Relaxed structures from a DFT study of interstitial H in amorphous In-Si oxide (In:Si = 5:1)

They can include metastable forms and reference structures, such as a clean host or a free molecule. Learned potentials proposed many of the starting structures, and made any amorphous part.

A periodic cell (In50O95Si10), relaxed in r2SCAN:
155
Lattice="12.5959 0 0 0 12.5959 0 0 0 12.5959" pbc="T T T"
O 1.384 6.58 0.226
In 7.99 9.69 0.155
In 6.515 6.035 0.317
O 8.104 7.573 0.27
O 2.752 9.124 0.29
In 9.311 0.501 0.399
Si 0.169 1.538 0.41
O 11.144 1.577 0.601
O 4.648 7.079 0.586
O 10.019 9.443 0.702
O 0.121 10.001 0.847
O 2.892 4.035 0.885
O 9.355 4.005 0.918
In 10.134 7.237 0.951
In 4.722 9.336 1.071
O 4.795 11.557 1.219
O 11.902 4.852 1.333
O 6.361 4.154 1.421
In 1.226 8.286 1.599
O 8.078 1.734 1.653
O 2.233 12.001 1.658
In 1.311 5.01 1.842
O 0.873 1.808 1.859
In 4.569 3.258 1.904
Si 3.75 12.385 2.137
O 9.709 11.867 2.19
O 11.821 7.818 2.267
O 7.306 9.61 2.264
O 4.084 1.332 2.438
In 11.117 10.014 2.385
O 6.457 6.535 2.544
In 10.34 4.276 2.675
O 9.516 6.363 2.73
O 2.216 6.695 2.801
In 4.357 6.685 2.805
O 4.332 8.805 2.998
Si 7.836 2.117 3.192
Si 0.44 2.298 3.335
In 7.986 11.306 3.305
In 7.864 7.878 3.351
O 1.363 9.321 3.446
O 11.414 2.254 3.478
O 6.278 2.431 3.558
O 4.48 4.689 3.552
In 1.438 11.35 3.581
O 12.016 11.462 3.582
O 1.035 3.761 3.719
O 3.566 11.775 3.681
O 8.59 3.506 3.794
O 9.795 8.918 3.818
In 10.562 0.299 3.899
In 6.741 4.805 3.882
O 6.135 11.869 3.88
O 8.444 0.937 4.117
In 11.082 6.996 4.093
O 1.119 1.14 4.32
In 4.903 10.254 4.372
O 11.049 4.817 4.638
In 5.207 0.937 4.653
In 2.114 7.88 4.675
O 7.657 6.487 4.888
O 9.186 11.35 5.069
O 0.424 6.753 5.169
O 3.916 6.932 5.196
O 6.492 9.279 5.22
Si 2.074 0.95 5.641
O 3.497 1.67 5.583
O 3.252 9.541 5.726
In 9.963 3.26 5.77
O 6.016 4.221 5.814
In 0.382 4.641 5.758
In 4.109 4.911 5.808
In 9.964 9.606 5.838
O 1.989 11.89 5.773
O 10.565 1.014 5.851
O 10.565 7.51 6.1
O 12.106 9.785 6.279
In 8.452 0.269 6.42
O 6.332 1.02 6.422
O 4.517 11.593 6.473
O 2.32 4.312 6.643
In 8.671 6.791 6.616
Si 3.06 10.924 6.641
Si 6.886 9.572 6.764
O 11.815 3.224 6.883
O 9.176 4.849 6.949
O 1.354 1.519 6.961
O 8.259 8.747 6.968
O 8.603 2.324 7.054
In 12.448 7.588 7.127
In 4.074 7.941 7.127
O 7.239 11.087 7.206
In 11.907 1.07 7.38
In 6.555 2.935 7.356
O 2.01 7.72 7.489
O 5.734 8.982 7.788
Si 11.787 10.285 7.809
O 0.075 5.633 7.851
O 4.254 6.022 7.901
O 10.177 10.205 7.926
In 2.794 2.579 8.083
O 2.611 10.628 8.113
In 5.734 12.379 8.112
O 12.332 11.757 8.175
O 9.154 0.022 8.45
O 4.676 3.374 8.507
Si 8.774 4.858 8.545
In 2.162 5.773 8.627
O 7.191 4.544 8.669
O 12.363 9.042 8.711
O 9.04 6.446 8.847
In 11.962 3.833 8.945
O 4.01 0.759 8.96
O 6.849 1.569 9.08
O 11.424 1.686 9.33
O 1.543 3.75 9.349
O 9.734 3.814 9.288
In 9.02 1.825 9.379
In 1.825 9.198 9.363
In 8.892 10.904 9.504
In 5.374 5.349 9.625
O 1.557 0.703 9.68
O 6.203 11.279 9.843
O 3.749 8.579 10.038
In 5.785 9.176 10.044
O 1.402 7.23 10.135
In 12.338 12.481 10.244
Si 3.019 0.545 10.277
In 5.379 2.325 10.36
O 6.227 7.126 10.41
O 8.197 9.233 10.482
O 3.317 5.4 10.56
In 8.37 7.101 10.708
O 11.662 4.755 10.778
O 0.722 10.412 10.761
O 10.579 11.403 10.846
O 3.388 1.946 11.101
O 3.45 11.905 11.234
O 5.699 4.126 11.313
In 12.548 6.456 11.318
In 2.339 3.692 11.434
O 9.123 2.085 11.478
O 8.041 5.25 11.633
In 3.162 7.249 11.617
O 10.899 7.632 11.587
In 11.47 9.729 11.716
In 5.858 12.013 11.889
O 6.129 1.456 12.095
O 0.486 2.835 12.079
O 5.922 9.795 12.108
In 10.824 3.536 12.201
O 0.516 0.161 12.255
O 7.96 11.719 12.301
In 1.845 11.038 12.434
In 7.548 3.224 12.493
